Calculated properties

When CsTlHfF6 (P312, No. 149) is calculated with LDA, the ΔHf is -3.3 eV atom⁻¹.

When InGa3Te3Se (P3m1, No. 156) (+0.75% biaxial strain in the (0001) plane) is calculated with r²SCAN+D3(BJ), the min. optical phonon freq. at Γ (imag. as negative) is 16.52 1/cm.

We ran PBEsol on HgZn4S5 (I-4) (-0.8% biaxial strain in the (001) plane) and found that its min. optical phonon freq. at Γ (imag. as negative) is 55.95 1/cm, its orientationally averaged electronic relative permittivity εr,∞ is 6.768 and its isotropically averaged refractive index n(λ → ∞) is 2.602.

We ran r²SCAN+SOC on CaZn2Si (R-3m, No. 166) and found that its computed energy gap is 0.0 eV.

When MgZn4S3Te2 (I-4m2, No. 119) is calculated with PET-OMat-S (machine-learned potential), the ΔHf is -0.7 eV atom⁻¹.

When InB4N3As2 (R3m) is calculated with LDA (remark: doubtful: it includes the strain energy of another functional's geometry), the ΔHf is -0.1 eV atom⁻¹.

We ran PBEsol+DMFT on O1-NiO2 (P-3m1, No. 164) and found that its max. long-lived d moment (PM state) is 0.000 Bohr magnetons and its largest instantaneous d-shell magnetic moment is 1.195 Bohr magnetons.

We ran r2SCAN on Co2GaGe (Fm-3m, No. 225) and found that its DOS near EF (about ±0.2 eV) is 0.322 states/eV per atom, its Fermi-surface average of vF is 6.245 10⁵ m/s, its spin polarization around the Fermi energy is 21.96 % and its largest local spin magnetic moment μ_spin is 0.826 Bohr magnetons.

We ran HSE06 on InCrO2 (R-3m) (+1.5% biaxial strain in the (11-20) plane) (remark: doubtful) and found that its computed energy gap is 0.5 eV.

When Na2TiCrSe4 (P2/m, No. 10) is calculated with optB88-vdW (remark: doubtful: it includes the strain energy of another functional's geometry), the ΔHf is -1.0 eV atom⁻¹.

We ran r²SCAN+SOC on Ba2AlAu (Amm2) and found that its DOS near EF (about ±0.2 eV) is 0.672 states/eV per atom and its Fermi-surface average of vF is 3.077 10⁵ m/s.

When La3TeS2 (P-3m1) is calculated with r2SCAN, the DOS near EF (about ±0.2 eV) is 0.577 states/eV per atom, the intraband plasma frequency ωp (isotropic average) is 3.625 eV, the intraband plasma energy for polarisation parallel to the basal plane is 3.600 eV, the Drude plasma energy ħω_p along the c axis is 3.675 eV, the mean ρ0 × λ over crystal directions is 20.11 10⁻¹⁶ Ω m² and the basal-plane ρλ is 20.17 10⁻¹⁶ Ω m².

When FrGaO2 (I-42d, No. 122) (-2.4% biaxial strain in the (001) plane) is calculated with r2SCAN, the volume per atom is 18 Å³ per atom.

We ran BLYP on CrMo2Pd6Zn3 (Cmmm, No. 65) (remark: not the ground state) and found that its computed energy gap is 0.0 eV.

We ran rSCAN on B5N3P2 (Imm2, No. 44) and found that its computed minimum vertical band gap is 0.417 eV.

When HfZrMoCu (F-43m) is calculated with r2SCAN, the bulk resistivity at room temperature is 19 uOhm cm.

We ran HSEsol on K3MgCdBiO6 (C2, No. 5) and found that its volume per atom is 14 Å³ per atom.

When AgPtPd2 (P4/mmm, No. 123) is calculated with PBEsol, the polycrystalline shear modulus in the Voigt-Reuss-Hill approximation is 63.14 GPa, the Hill-averaged Young's modulus is 171.4 GPa, the elastic tensor component C11 is 256.1 GPa, the elastic tensor component C12 is 154.4 GPa, the elastic tensor component C13 is 183.4 GPa and the elastic tensor component C33 is 245.0 GPa.

When SnSi3 (R3m, No. 160) (-0.8% biaxial strain in the (0001) plane) is calculated with PBEsol on HSE06 bands with spin–orbit coupling, the 300 K electron mobility, perpendicular to the plane of strain is 697.7 cm2/V·s.

When Ga2NSb (Pmc21, No. 26) (-1.2% uniaxial strain along [100]) is calculated with r2SCAN (remark: without LO-TO splitting), the highest-frequency Γ mode without LO–TO splitting is 560 1/cm.

When TiPdIn (Cmcm, No. 63) is calculated with r2SCAN (remark: doubtful: two programs disagree under PBEsol), the DOS near EF (about ±0.2 eV) is 0.499 states/eV per atom and the largest local spin magnetic moment μ_spin is 0.593 Bohr magnetons.

When SnTaNbS6 (Cm) is calculated with SevenNet-0 (machine-learned potential), the maximum zone-centre phonon frequency ω_max of the modelled cell is 410.1 1/cm.

When WMo2Se2Te4 (P-6m2, No. 187) (-4.5% biaxial strain in the (0001) plane) is calculated with rVV10, the volume per atom is 24 Å³ per atom.

We ran PBEsol on FrAgCu2Se2 (C2/m, No. 12) (-2% biaxial strain in the (010) plane) and found that its energy difference ΔE with respect to the unstrained lattice is 2.748 meV atom⁻¹ and its mean in-plane stress σ∥ (positive = tensile) is -0.752 GPa.